r2SCAN+rVV10 run on tetragonal CdGa2SnAs4 (I-42m, no. 121) finished: nearest-neighbour bond length d(Ga–As) = 2.47 Å, nearest-neighbour bond length d(Cd–As) = 2.60 Å, nearest-neighbour bond length d(Sn–As) = 2.60 Å